Calculated properties

Pb3Pd5 in Pbam, No. 55 | PBE | density of states within about 0.4 eV of the Fermi level 0.477 states/eV per atom
OSn6 in P-31c, No. 163 | PBE | density of states within about 0.4 eV of the Fermi level 0.505 states/eV per atom
Pd9Al2Ge in P-3m1 | PBEsol (remark: doubtful) | density of states within about 0.4 eV of the Fermi level 0.609 states/eV per atom
C3Ge5Si8 in Cm, No. 8, +2.4% biaxial strain in the (001) plane | GFN1-xTB (tight binding) | density of states within about 0.4 eV of the Fermi level 0.167 states/eV per atom | energy relative to the unstrained cell 12.57 meV/atom | mean in-plane stress, positive in tension 4.400 GPa
CuO2 in Fd-3m, +2% biaxial strain in the (001) plane, other dimensions held | PBEsol | density of states within about 0.4 eV of the Fermi level 1.125 states/eV per atom | largest spin moment on one atom 0.002 μB
Mo3S6Se2Ta in Pm, No. 6, +2% biaxial strain in the (001) plane | GFN1-xTB (tight binding) | density of states within about 0.4 eV of the Fermi level 0.281 states/eV per atom | energy relative to the unstrained cell 7.915 meV/atom | mean in-plane stress, positive in tension 3.417 GPa
HfNbO8Zr2 in Pmm2, No. 25, -1.6% uniaxial strain along [001] | PBEsol (remark: doubtful) | density of states within about 0.4 eV of the Fermi level 0.255 states/eV per atom
IrPt3Si4 in Cm, No. 8, -1% uniaxial strain along [001] | r²SCAN | density of states within about 0.4 eV of the Fermi level 0.211 states/eV per atom | energy relative to the unstrained cell 1.128 meV/atom | uniaxial stress, positive in tension -2.467 GPa
HfN6Ta3Ti2 in Pmm2, No. 25, -1.5% uniaxial strain along [001] | PBE | density of states within about 0.4 eV of the Fermi level 0.417 states/eV per atom | energy relative to the unstrained cell 2.399 meV/atom | uniaxial stress, positive in tension -4.729 GPa
F12SnTl4V in P-3m1, No. 164 | LDA (remark: doubtful) | density of states within about 0.4 eV of the Fermi level 0.212 states/eV per atom | spin polarisation near the Fermi level 99.40 %
FeMn2Pt9 in P4/mmm, No. 123 | LDA | density of states within about 0.4 eV of the Fermi level 0.914 states/eV per atom | spin polarisation near the Fermi level 5.06 % | largest spin moment on one atom 3.625 μB
Nb2WMoO8 in C2/m | PBEsol | density of states within about 0.4 eV of the Fermi level 0.473 states/eV per atom | spin polarisation near the Fermi level -1.82 % | largest spin moment on one atom 0.412 μB
HgMn3Te4 in P-3m1, spins alternating (10-10) planes | rSCAN | density of states within about 0.4 eV of the Fermi level 0.514 states/eV per atom | largest spin moment on one atom 4.054 μB
InAgO in P-42m | PBE+D3(BJ) | density of states within about 0.4 eV of the Fermi level 0.211 states/eV per atom
Al3N3O4Ta2 in I-4m2, No. 119 | PW91 | density of states within about 0.4 eV of the Fermi level 0.104 states/eV per atom
As4Mo3Ta in Cmc2_1, No. 36, +4.5% shear strain between [001] and [010] | r²SCAN | density of states within about 0.4 eV of the Fermi level 0.541 states/eV per atom | energy relative to the unstrained cell 13.37 meV/atom | shear stress 5.660 GPa